gaseous CoF(NH2), name: amidofluorocobalt by ωB97X-D3(BJ) → Co Hirshfeld charge 0.55 e, F Hirshfeld charge -0.37 e, total Hirshfeld charge of the coordinated NH2 group -0.18 e, Hirshfeld spin on Co 2.73, Hirshfeld spin on F 0.08, Hirshfeld Nα − Nβ for the amido ligand 0.19
gaseous Co(PF3)2⁺, triplet, cation of: bis(trifluorophosphine)cobalt by ωB97X-D3(BJ) → Co Hirshfeld charge 0.32 e, Hirshfeld charge on each trifluorophosphine ligand 0.34 e, Hirshfeld spin on Co 2.00, Hirshfeld spin population on each trifluorophosphine ligand 0.00
gaseous CoCl2(OH)⁻, quartet, anion of: dichloro(hydroxo)cobalt by ωB97X-D3(BJ) → Co Hirshfeld charge 0.27 e, net charge on each Cl atom from Hirshfeld population analysis -0.45 e, Hirshfeld charge of the hydroxo ligand -0.36 e, Hirshfeld spin on Co 2.67, integrated spin density on each Cl atom (Hirshfeld partitioning) 0.09, OH ligand Hirshfeld spin population 0.15
gaseous Co(O)H2⁻, triplet, anion of: dihydridooxocobalt by ωB97X-D3(BJ) (remark: a ground state's spin is unsure) → Co Hirshfeld charge -0.09 e, O Hirshfeld charge -0.55 e, minimum Hirshfeld atomic charge q(H) -0.24 e, most positive hydrogen Hirshfeld atomic charge -0.12 e, Hirshfeld spin on Co 1.77, Hirshfeld spin on O 0.28
gaseous Co(CO)2(NO)(CNMe), name: dicarbonyl(methyl isocyanide)(nitrosyl)cobalt by ωB97X-D3(BJ) → Co Hirshfeld charge -0.01 e, Hirshfeld charge on each CO ligand 0.00 e, Hirshfeld charge on the nitrosyl ligand -0.16 e, Hirshfeld charge on the methyl isocyanide ligand 0.18 e
gaseous Co(CO)(NO)(N2), name: carbonyl(dinitrogen)(nitrosyl)cobalt by ωB97X-D3(BJ) → Co Hirshfeld charge 0.12 e, net Hirshfeld charge on coordinated CO -0.01 e, Hirshfeld charge on the nitrosyl ligand -0.20 e, Hirshfeld charge on the dinitrogen ligand 0.10 e
gaseous CoH2, name: cobalt dihydride by ωB97X-D3(BJ) → Co Hirshfeld charge 0.39 e, net charge on each H atom from Hirshfeld population analysis -0.20 e, Hirshfeld spin on Co 2.98, integrated spin density on each H atom (Hirshfeld partitioning) 0.01
gaseous CoCp(PH3), name: (cyclopentadienyl)(phosphine)cobalt by ωB97X-D3(BJ) → Co Hirshfeld charge 0.05 e, Hirshfeld charge of the cyclopentadienyl ligand -0.20 e, Hirshfeld partial charge on the phosphine ligand 0.15 e, Hirshfeld spin on Co 1.86, Hirshfeld ρ_spin(Cp) 0.12, spin population on the PH3 fragment from Hirshfeld analysis 0.02